DFT results

Crystal & Space group & System & Functional & Remark & Result \\
\hline
LuCu2 & Imma & averaged over orientations, single crystal with fully diffuse surfaces & PBEsol + a Boltzmann size-effect model & not checked against measurements; its bulk resistivity comes from a calculation that missed its lab check & thin-film resistivity at 295 K (5 nm thick) 32.8 μΩ cm; thin-film resistivity at 295 K (10 nm thick) 25.7 μΩ cm; thin-film resistivity at 295 K (20 nm thick) 22.0 μΩ cm; thin-film resistivity at 295 K (50 nm thick) 19.8 μΩ cm \\
MoCo2B4 & #71 & monocrystalline with (100) top facet, current flow in the plane of that facet and normal to [010], zero surface specularity & r2SCAN + a Boltzmann size-effect model & not checked against measurements; its bulk resistivity comes from a calculation that missed its lab check & thin-film resistivity at 295 K (5 nm thick) 35.2 μΩ cm; thin-film resistivity at 295 K (10 nm thick) 26.4 μΩ cm; thin-film resistivity at 295 K (20 nm thick) 21.2 μΩ cm \\
LaCu2Si2 & #139 & single-crystalline, specularity parameter p = 0, average over crystal orientations & PBEsol + a Boltzmann size-effect model & not checked against measurements; its bulk resistivity comes from a calculation that missed its lab check & thin-film resistivity at 295 K (5 nm thick) 26.0 μΩ cm; thin-film resistivity at 295 K (10 nm thick) 19.3 μΩ cm; thin-film resistivity at 295 K (20 nm thick) 15.5 μΩ cm; thin-film resistivity at 295 K (50 nm thick) 13.3 μΩ cm \\
tetragonal MoB & - & monocrystalline with (001) top facet, current flow in the plane of that facet and normal to [100], zero surface specularity & r2SCAN + a Boltzmann size-effect model & not checked against measurements; its bulk resistivity comes from a calculation that missed its lab check & thin-film resistivity at 295 K (5 nm thick) 19.0 μΩ cm; thin-film resistivity at 295 K (10 nm thick) 15.6 μΩ cm; thin-film resistivity at 295 K (20 nm thick) 13.7 μΩ cm \\
Pd3Be & #63 & monocrystalline with (101) top facet, current flow in the plane of that facet and normal to [10-1], zero surface specularity & r2SCAN + a Boltzmann size-effect model & not checked against measurements; its bulk resistivity comes from a calculation that missed its lab check & thin-film resistivity at 295 K (5 nm thick) 19.5 μΩ cm; thin-film resistivity at 295 K (10 nm thick) 12.5 μΩ cm; thin-film resistivity at 295 K (20 nm thick) 8.93 μΩ cm \\